HISS gives Ta3ZnN (Cmcm) (at 6 GPa) an average volume per atom of 13.7 Å³/atom. r2SCAN+SOC predicts that WY2 (I4/mmm) (remark: doubtful: it includes the strain energy of another functional's geometry) has a formation energy of 0.55 eV atom⁻¹. PET-MAD-S 1.6 (machine-learned potential) predicts that Cd5SSeTe3 (R3m) has a lowest zone-centre optic mode frequency (negative when imaginary) of 20.52 cm⁻¹. HSE06+D3 predicts that CH3N3O2S (P-1) has an effective mass of electrons of 4.50 m_e. rVV10 predicts that PtTaHf2S8 (P3m1) has a second-order elastic constant C33 of 43.79 GPa, a second-order elastic constant C44 of 12.95 GPa and a ν_H of 0.241. optB88-vdW predicts that Bi2In (P6/mmm) (+0.8% axial strain in the [1-100] direction) has an average volume per atom of 33.4 Å³/atom. LDA predicts that BiScMg (P4/nmm) has an average volume per atom of 24.3 Å³/atom. r²SCAN predicts that Hf3Pb2CaO9 (Cmmm) (external pressure of 4.5 GPa) has a lattice parameter a of 5.768 Å, a b of 17.26 Å, a c-axis length of 4.060 Å, a crystallographic density D_x of 9.319 g/cm3, an average nearest-neighbour interatomic distance of 2.168 Å and a shortest Hf nearest-neighbour distance of 2.024 Å.